Calculated properties

We ran r2SCAN meta-GGA on IrNi2Sb6 in P-31m, trigonal and found that its electric field gradient V_zz at Ir is -4.00 ×10²¹ V/m² and its quadrupole asymmetry parameter for iridium is 0.00. When YIrPdSi2 in I-4m2 is calculated with r2SCAN meta-GGA, the electric field gradient V_zz at Ir is -10.1 ×10²¹ V/m², the quadrupole asymmetry parameter for iridium is 0.00, the Ir NQCC (absolute value) is 200 MHz and the highest-frequency Ir NQR line is 99.9 MHz.